First-principles data

When CH3OH* → CH3* + OH* on Ni-terminated δ-Ni2Si(100) (lattice parameters b < a < c) is calculated with harmonic transition-state theory on r2SCAN+rVV10//rev-vdW-DF2 (remark: the same calculation in rev-vdW-DF2 missed its lab check on barriers), the log10 of the forward rate constant in s⁻¹ (200 °C) is -1.2, the log10 of the forward rate constant in s⁻¹ (300 °C) is 1.1, the log10 of the forward rate constant in s⁻¹ (400 °C) is 2.7, the log10 of the backward rate constant in s⁻¹ (300 °C, per site at unit coverages) is -6.4 and the log10 of the reaction probability per collision from the gas (300 °C) is -6.7.
When the surface step CH3CH2C(O)CHCCHCH* + O* → CH3CH2C(O)CHCCHC* + OH* on the (211) face of iridium is calculated with harmonic transition-state theory on rev-vdW-DF2 (remark: this method missed its lab check on barriers), the log10 of the forward rate constant in s⁻¹ (200 °C, per site at unit coverages) is -3.5, the log10 of the forward rate constant in s⁻¹ (300 °C, per site at unit coverages) is -0.6, the log10 of the forward rate constant in s⁻¹ (400 °C, per site at unit coverages) is 1.4 and the log10 of the backward rate constant in s⁻¹ (300 °C, per site at unit coverages) is -0.5.
We ran harmonic transition-state theory on optB88-vdW//rev-vdW-DF2 on CH3CH2CHC* → CH3CHCHC* + H* on Al/Ir-terminated IrAl(110) (remark: the same calculation in rev-vdW-DF2 missed its lab check on barriers) and found that its log10 of the forward rate constant in s⁻¹ (200 °C) is 6.5, its log10 of the forward rate constant in s⁻¹ (300 °C) is 7.5, its log10 of the forward rate constant in s⁻¹ (400 °C) is 8.3 and its log10 of the backward rate constant in s⁻¹ (300 °C, per site at unit coverages) is 8.4.
We ran harmonic transition-state theory on rev-vdW-DF2 on SiHF2* → SiHF* + F* on the Si/Ti-terminated C54-TiSi2(131) surface (lattice parameters a < b < c) (remark: this method missed its lab check on barriers) and found that its log10 of the forward rate constant in s⁻¹ (200 °C) is 11.5, its log10 of the forward rate constant in s⁻¹ (300 °C) is 11.7, its log10 of the forward rate constant in s⁻¹ (400 °C) is 11.9 and its log10 of the backward rate constant in s⁻¹ (300 °C, per site at unit coverages) is 7.7.
We ran harmonic transition-state theory on r2SCAN+rVV10//rev-vdW-DF2 on dissociation of adsorbed AlFI3 into AlI3* and F* on Al-terminated Al3Ti(110) (remark: the same calculation in rev-vdW-DF2 missed its lab check on barriers; the path may rise further; only an estimate, as no saddle converged; further bonds break past the saddle) and found that its log10 of the forward rate constant in s⁻¹ (200 °C) is 2.2, its log10 of the forward rate constant in s⁻¹ (300 °C) is 4.0, its log10 of the forward rate constant in s⁻¹ (400 °C) is 5.3 and its log10 of the backward rate constant in s⁻¹ (300 °C, per site at unit coverages) is -0.4.
We ran harmonic transition-state theory on optB88-vdW//rev-vdW-DF2 on the conversion of adsorbed cyclopentadiene to surface-bound cyclopentadienyl and atomic hydrogen on the Al/Co-terminated (110) face of CoAl (remark: the same calculation in rev-vdW-DF2 missed its lab check on barriers) and found that its log10 of the forward rate constant in s⁻¹ (200 °C) is 6.4, its log10 of the forward rate constant in s⁻¹ (300 °C) is 7.7, its log10 of the forward rate constant in s⁻¹ (400 °C) is 8.6, its log10 of the backward rate constant in s⁻¹ (300 °C, per site at unit coverages) is 5.3 and its log10 of the reaction probability per collision from the gas (300 °C) is 0.0.
When the Langmuir–Hinshelwood step HCl* + O* → OH* + Cl* on Si-terminated Mo5Si3(110) is calculated with harmonic transition-state theory on rev-vdW-DF2 (remark: this method missed its lab check on barriers), the log10 of the forward rate constant in s⁻¹ (200 °C, per site at unit coverages) is 11.0, the log10 of the forward rate constant in s⁻¹ (300 °C, per site at unit coverages) is 11.1, the log10 of the forward rate constant in s⁻¹ (400 °C, per site at unit coverages) is 11.2 and the log10 of the backward rate constant in s⁻¹ (300 °C, per site at unit coverages) is 3.2.
We ran harmonic transition-state theory on optB88-vdW//rev-vdW-DF2 on the reaction H2* + Cl* → HCl* + H* on Si-terminated TiSi(210) (axes b < c < a) (remark: the same calculation in rev-vdW-DF2 missed its lab check on barriers) and found that its log10 of the forward rate constant in s⁻¹ (200 °C, per site at unit coverages) is -2.0, its log10 of the forward rate constant in s⁻¹ (300 °C, per site at unit coverages) is 0.5, its log10 of the forward rate constant in s⁻¹ (400 °C, per site at unit coverages) is 2.2 and its log10 of the backward rate constant in s⁻¹ (300 °C, per site at unit coverages) is 10.6.
We ran harmonic transition-state theory on rev-vdW-DF2 on the reaction tmeda* → CH3N(CH3)CH2CHN(CH3)CH3* + H* on Si-terminated CoSi2(111) (tmeda: tetramethylethylenediamine) (remark: this method missed its lab check on barriers) and found that its log10 of the forward rate constant in s⁻¹ (200 °C) is 2.4, its log10 of the forward rate constant in s⁻¹ (300 °C) is 4.3, its log10 of the forward rate constant in s⁻¹ (400 °C) is 5.6, its log10 of the backward rate constant in s⁻¹ (300 °C, per site at unit coverages) is 4.2 and its log10 of the reaction probability per collision from the gas (300 °C) is -1.4.
We ran harmonic transition-state theory on r2SCAN+rVV10//rev-vdW-DF2 on the reaction SiH3N(CH3)2* → SiH2N(CH3)2* + H* on Ni/Si-terminated NiSi(111) (remark: the same calculation in rev-vdW-DF2 missed its lab check on barriers; the saddle has no imaginary mode on a rigid slab; it probably has a faster way to split; the saddle is mainly another motion than the bond's breaking) and found that its log10 of the forward rate constant in s⁻¹ (200 °C) is 11.7, its log10 of the forward rate constant in s⁻¹ (300 °C) is 11.8, its log10 of the forward rate constant in s⁻¹ (400 °C) is 11.8, its log10 of the backward rate constant in s⁻¹ (300 °C, per site at unit coverages) is 0.4 and its log10 of the reaction probability per collision from the gas (300 °C) is 0.0.
We ran harmonic transition-state theory on rev-vdW-DF2 on the reaction of Al(N(CH3)2)3* with CuCl* to form Al(N(CH3)2)3Cl* and Cu* on aluminum-terminated θ-CuAl2(001) (remark: this method missed its lab check on barriers; the surface itself rearranges) and found that its log10 of the forward rate constant in s⁻¹ (200 °C, per site at unit coverages) is 3.1, its log10 of the forward rate constant in s⁻¹ (300 °C, per site at unit coverages) is 4.6, its log10 of the forward rate constant in s⁻¹ (400 °C, per site at unit coverages) is 5.7 and its log10 of the backward rate constant in s⁻¹ (300 °C, per site at unit coverages) is 4.1.
When the H-transfer step from adsorbed CH3CH2C to the Rh(111) surface, CH3CH2C* → CH3CHC* + H* is calculated with harmonic transition-state theory on RPBE//rev-vdW-DF2, the log10 of the forward rate constant in s⁻¹ (200 °C) is 4.0, the log10 of the forward rate constant in s⁻¹ (300 °C) is 5.5, the log10 of the forward rate constant in s⁻¹ (400 °C) is 6.6 and the log10 of the backward rate constant in s⁻¹ (300 °C, per site at unit coverages) is 7.3.
When the O-transfer step from adsorbed OBO to the Mo(110) surface, OBO* → BO* + O* is calculated with harmonic transition-state theory on optB88-vdW//rev-vdW-DF2 (remark: the same calculation in rev-vdW-DF2 missed its lab check on barriers), the log10 of the forward rate constant in s⁻¹ (200 °C) is 6.9, the log10 of the forward rate constant in s⁻¹ (300 °C) is 7.9, the log10 of the forward rate constant in s⁻¹ (400 °C) is 8.7 and the log10 of the backward rate constant in s⁻¹ (300 °C, per site at unit coverages) is 3.0.
When the reaction H2* + Cl* → HCl* + H* on Cu(111) is calculated with harmonic transition-state theory on r2SCAN+rVV10//rev-vdW-DF2 (remark: the same calculation in rev-vdW-DF2 missed its lab check on barriers), the log10 of the forward rate constant in s⁻¹ (200 °C, per site at unit coverages) is 0.0, the log10 of the forward rate constant in s⁻¹ (300 °C, per site at unit coverages) is 1.7, the log10 of the forward rate constant in s⁻¹ (400 °C, per site at unit coverages) is 2.8 and the log10 of the backward rate constant in s⁻¹ (300 °C, per site at unit coverages) is 10.8.
When the reaction SiC* → C* + Si* on Ru/Si-terminated CsCl-type RuSi(110) is calculated with harmonic transition-state theory on optB88-vdW//rev-vdW-DF2 (remark: the same calculation in rev-vdW-DF2 missed its lab check on barriers), the log10 of the forward rate constant in s⁻¹ (200 °C) is 5.8, the log10 of the forward rate constant in s⁻¹ (300 °C) is 7.0, the log10 of the forward rate constant in s⁻¹ (400 °C) is 7.9 and the log10 of the backward rate constant in s⁻¹ (300 °C, per site at unit coverages) is 9.6.
We ran harmonic transition-state theory on RPBE//rev-vdW-DF2 on the surface reaction Ta(NH3)Br5(a) → Ta(NH2)Br5(a) + H(a) on the N termination of ε-TaN(10-11) and found that its log10 of the forward rate constant in s⁻¹ (200 °C) is 13.0, its log10 of the forward rate constant in s⁻¹ (300 °C) is 13.1, its log10 of the forward rate constant in s⁻¹ (400 °C) is 13.1 and its log10 of the backward rate constant in s⁻¹ (300 °C, per site at unit coverages) is 0.6.
We ran harmonic transition-state theory on r2SCAN+rVV10//rev-vdW-DF2 on the reaction cod* → cyclo[CCH2CH2CHCHCH2CH2CH]* + H* on Ru(0001) (cod: 1,5-cyclooctadiene) (remark: the same calculation in rev-vdW-DF2 missed its lab check on barriers) and found that its log10 of the forward rate constant in s⁻¹ (200 °C) is 12.5, its log10 of the forward rate constant in s⁻¹ (300 °C) is 12.6, its log10 of the forward rate constant in s⁻¹ (400 °C) is 12.7, its log10 of the backward rate constant in s⁻¹ (300 °C, per site at unit coverages) is 7.5 and its log10 of the reaction probability per collision from the gas (300 °C) is 0.0.
When dissociation of adsorbed SiH3OCH3 into SiH2OCH3* and H* on Si-terminated TaSi2(10-12) is calculated with harmonic transition-state theory on RPBE//rev-vdW-DF2, the log10 of the forward rate constant in s⁻¹ (200 °C) is 11.9, the log10 of the forward rate constant in s⁻¹ (300 °C) is 12.0, the log10 of the forward rate constant in s⁻¹ (400 °C) is 12.1 and the log10 of the reaction probability per collision from the gas (300 °C) is -3.6.
We ran harmonic transition-state theory on r2SCAN+rVV10//rev-vdW-DF2 on decomposition of adsorbed BH2OH to adsorbed BH2 and adsorbed OH on the W(110) surface (remark: the same calculation in rev-vdW-DF2 missed its lab check on barriers) and found that its log10 of the forward rate constant in s⁻¹ (200 °C) is 6.2, its log10 of the forward rate constant in s⁻¹ (300 °C) is 7.5, its log10 of the forward rate constant in s⁻¹ (400 °C) is 8.4, its log10 of the backward rate constant in s⁻¹ (300 °C, per site at unit coverages) is 3.2 and its log10 of the reaction probability per collision from the gas (300 °C) is 0.0.
We ran harmonic transition-state theory on r2SCAN+rVV10//rev-vdW-DF2 on dissociation of adsorbed Al(C2H5)Br2 into Al(C2H5)Br* and Br* on Al-terminated Al3Ta(110) (remark: the same calculation in rev-vdW-DF2 missed its lab check on barriers; no saddle was found on the path) and found that its log10 of the forward rate constant in s⁻¹ (200 °C) is 8.9, its log10 of the forward rate constant in s⁻¹ (300 °C) is 9.8, its log10 of the forward rate constant in s⁻¹ (400 °C) is 10.5 and its log10 of the reaction probability per collision from the gas (300 °C) is 0.0.
We ran harmonic transition-state theory on rev-vdW-DF2 on Br transfer from Al(N(CH3)2)2Br* to the Al/Sc-terminated Al3Sc(111) surface to give Al(N(CH3)2)2* and Br* (remark: this method missed its lab check on barriers) and found that its log10 of the forward rate constant in s⁻¹ (200 °C) is 11.4, its log10 of the forward rate constant in s⁻¹ (300 °C) is 11.9, its log10 of the forward rate constant in s⁻¹ (400 °C) is 12.2, its log10 of the backward rate constant in s⁻¹ (300 °C, per site at unit coverages) is 9.3 and its log10 of the reaction probability per collision from the gas (300 °C) is 0.0.
We ran harmonic transition-state theory on RPBE//rev-vdW-DF2 on dissociation of adsorbed SiH3Cl into SiH2Cl* and H* on Si-terminated Mo3Si(110) and found that its log10 of the forward rate constant in s⁻¹ (200 °C) is 10.2, its log10 of the forward rate constant in s⁻¹ (300 °C) is 10.8, its log10 of the forward rate constant in s⁻¹ (400 °C) is 11.2 and its log10 of the reaction probability per collision from the gas (300 °C) is 0.0.
When HCN* → CN* + H* on Al/Rh-terminated RhAl(110) is calculated with harmonic transition-state theory on r2SCAN+rVV10//rev-vdW-DF2 (remark: the same calculation in rev-vdW-DF2 missed its lab check on barriers), the log10 of the forward rate constant in s⁻¹ (200 °C) is 5.9, the log10 of the forward rate constant in s⁻¹ (300 °C) is 7.4, the log10 of the forward rate constant in s⁻¹ (400 °C) is 8.5, the log10 of the backward rate constant in s⁻¹ (300 °C, per site at unit coverages) is 3.8 and the log10 of the reaction probability per collision from the gas (300 °C) is 0.0.
When the reaction Mo(NH)Cl2* → Mo(HCl)NCl* on Mo/N-terminated β-Mo2N(001) is calculated with harmonic transition-state theory on rev-vdW-DF2 (remark: this method missed its lab check on barriers; only an estimate, as no saddle converged), the log10 of the forward rate constant in s⁻¹ (200 °C) is -7.7, the log10 of the forward rate constant in s⁻¹ (300 °C) is -4.0, the log10 of the forward rate constant in s⁻¹ (400 °C) is -1.4 and the log10 of the backward rate constant in s⁻¹ (300 °C) is 10.3.